{"compound": "tetragonal BaSrCa2Pd", "space_group": "P4/mmm", "method": "r2SCAN", "plasma frequency [eV]": 2.88, "rms Fermi velocity [×10⁵ m/s]": 4.59, "resistivity times mean free path [×10⁻¹⁶ Ω m²]": 28.7, "lowest plasma frequency [eV]": 2.87, "highest plasma frequency [eV]": 2.89, "resistivity times mean free path along best axis [×10⁻¹⁶ Ω m²]": 27.5}
{"compound": "monoclinic Cu6ZnGa3", "space_group": "P21/m", "method": "r2SCAN", "plasma frequency [eV]": 7.44, "rms Fermi velocity [×10⁵ m/s]": 10.3, "resistivity times mean free path [×10⁻¹⁶ Ω m²]": 9.41, "lowest plasma frequency [eV]": 6.95, "highest plasma frequency [eV]": 8.01, "resistivity times mean free path along best axis [×10⁻¹⁶ Ω m²]": 8.29}